Calculated properties

Calculations on the reaction [C6H15O3Si]* + Hf(NMe2)4 → NMe2* + [C6H15O3Si]Hf(NMe2)3* (Hf(NMe2)4 = tetrakis(dimethylamido)hafnium) at a full inhibitor layer of trimethoxy(propyl)silane (bound by Si(nPr)(OMe)3 → SiC6H15O3* + ½ H2; 1.8 per nm²) on clean platinum (111) surface (1.67 nm² cell) with r2SCAN+rVV10 (remark: an unconfirmed saddle) yield a partial charge of the reacting Pt atom at the transition state from Bader analysis of 0.06 e, a partial charge of the reacting O atom at the transition state from Bader analysis of -1.40 e, a partial charge of the reacting Hf atom at the transition state from Bader analysis of 2.45 e and a partial charge of the reacting N atom at the transition state from Bader analysis of -1.10 e.